Calculated properties

Q: What does r²SCAN give for GaO (space group R-3)?
A: The volume is 15 Å3/atom.